With DFT-PBE, we obtain for tetragonal SrPbSn₂O₆ (space group I-42m, tetragonal) (remark: doubtful: it includes the strain energy of another functional's geometry) an E_form of -1.64 eV atom⁻¹.
With r²SCAN+D3(BJ)-ATM+SOC, we obtain for a sheet of WMoS2Se2 (remark: doubtful: it includes the strain energy of another functional's geometry) an E_form of -0.78 eV atom⁻¹.
With PET-OMat-S (machine-learned potential), we obtain for AgCu5AlSn (space group R3m) an E_form of -0.01 eV atom⁻¹.
Calculations on orthorhombic Sb₂GeO₅ (space group Imm2, orthorhombic) with vdW-DF2 (remark: doubtful: it includes the strain energy of another functional's geometry) yield an E_form of -0.98 eV atom⁻¹.